## PdZnF₄ (space group I4̄), F-site Br, 1 of 16 replaced
HSE results
ΔE_sub: 1.9 eV

## c-In₂O₃, In-site Mn (site 1 of 2), 1 of 16 replaced
r²SCAN results
ΔE_sub: -0.1 eV

## ZrTiSe₄ (space group P2/m), Se-site As (next to 1 Ti and 2 Zr), 1 of 16 replaced
rVV10 results
ΔE_sub: 1.6 eV

## Na₂Pb₂S₃ (space group P1̄), Pb-site Sb, 1 of 10 replaced
r²SCAN results
ΔE_sub: 1.6 eV

## Ti₅Ta₃N₄ (space group P4mm), Ti-site W (site 1 of 5), 1 of 20 replaced
HSE results
ΔE_sub: 0.4 eV

## In₃PAsSb (space group P4̄m2), In-site Mg (next to 2 As and 2 P), 1 of 12 replaced
MACE-MPA-0 (machine-learned potential) results
ΔE_sub: -0.5 eV

## Hg₂GeSiP₄ (space group I4̄), P-site C, 1 of 20 replaced
r²SCAN results
ΔE_sub: 2.6 eV

## Sc₂S₃ (space group Fddd), Sc-site In (site 2 of 2), 1 of 16 replaced
GGA-PBEsol results
ΔE_sub: 4.0 eV

## Sc3Pt7Si4 (space group P-1), Hf substituting for Sc (16-fold site), 1 in 6
HSE results
ΔE_sub: 0.9 eV

## Hf6Zr2CN7 (space group Pmmm), B substituting for N (site 5 of 5), 1 in 14
SevenNet-l3i5 (machine-learned potential) results
ΔE_sub: 1.7 eV

## Y₆UO₁₂ (space group R3̄), O-site N (4-fold site), 1 of 24 replaced
GGA-PBEsol results
ΔE_sub: 5.7 eV

## PtPdAl (space group Pnma), Al-site Hg, 1 of 8 replaced
PET-OMat-S (machine-learned potential) results
ΔE_sub: 2.8 eV